First-principles data

Task: estimate the optB88-vdW//rev-vdW-DF2 result for the surface step CH$_3$CHCH$_2$(ads) → CH$_3$CHCH(ads) + H(ads) on CsCl-structured RuSi(110) with mixed Ru/Si termination (remark: the same calculation in rev-vdW-DF2 missed its lab check).
Answer: activation barrier from the adsorbed reactant 0.92 eV and energy of the transition state relative to the gas-phase reactant 0.03 eV

Q: What does r2SCAN+rVV10//rev-vdW-DF2 give for NHNH* → 2 NH* on Ru(10$\bar{1}$1) (remark: the same calculation in rev-vdW-DF2 missed its lab check)?
A: The activation barrier from the adsorbed reactant is 0.61 eV and the energy of the transition state relative to the gas-phase reactant is -3.07 eV.